Computed values

* NiSi<sub>3</sub>P<sub>3</sub> (P2<sub>1</sub>): r²SCAN average QTAIM atomic volume of Ni 12.6 Å^3, average QTAIM atomic volume of Si 11.1 Å^3, average QTAIM atomic volume of P 21.8 Å^3
* Sc<sub>6</sub>CoSb<sub>2</sub> (P-62m): r²SCAN calculated band gap including spin-orbit coupling 0.00 eV
* Ba<sub>2</sub>Sb<sub>2</sub>Se<sub>5</sub> (P2<sub>1</sub>): r²SCAN+rVV10 shifted to the HSE06 gap n at 589 nm along the indicatrix axis 46° from the crystallographic c axis 3.00, refractive index n along [010] at λ = 589 nm 3.06, n(589 nm) at 19° from the a axis 4.03
* Sc<sub>6</sub>RuSn<sub>2</sub> (P-62m): r²SCAN small-sphere absorption in water over the 400–700 nm range 15 μm²/μm³, small-sphere absorption in water over the 700–1350 nm range 7.0 μm²/μm³
* La6In2CN (Fm-3m): r²SCAN V/N 28.2 Å^3/atom
* Mg<sub>5</sub>ZnIn<sub>6</sub> (Immm): r²SCAN electronic density of states at the Fermi level N(E<sub>F</sub>) 0.36 per eV per atom
* Sr<sub>3</sub>Pt<sub>2</sub>Ge<sub>4</sub> (C2/m): r²SCAN elastic stiffness C11 94.5 GPa, elastic stiffness C12 48.2 GPa, elastic stiffness C13 48.7 GPa, elastic stiffness C22 122 GPa, elastic stiffness C23 54.9 GPa, elastic stiffness C33 109 GPa
* MnN<sub>4</sub>H<sub>8</sub>Cl<sub>2</sub> (C2/m): r²SCAN+rVV10 B<sub>0</sub> 29 GPa
* ZnInGaSe<sub>3</sub>S (P1): r²SCAN+rVV10 elastic stiffness C45 0.4 GPa, elastic stiffness C46 0.1 GPa, elastic stiffness C56 0.2 GPa
* VCr<sub>2</sub>Ru<sub>5</sub> (Fmm2): r²SCAN size of the Cr NMR quadrupolar coupling C<sub>Q</sub> 2.40 MHz, highest-frequency Cr NQR line 1.21 MHz
* PbGaTeO<sub>6</sub> (P-31c): r²SCAN reflectance dip wavelength 390 nm, reflectivity at the dip wavelength 11 %
* La<sub>2</sub>Ir<sub>3</sub>PtAs<sub>4</sub> (P-4m2): r²SCAN average QTAIM atomic volume of La 20.4 Å^3, average QTAIM atomic volume of Ir 20.7 Å^3, average QTAIM atomic volume of Pt 20.7 Å^3, average QTAIM atomic volume of As 16.6 Å^3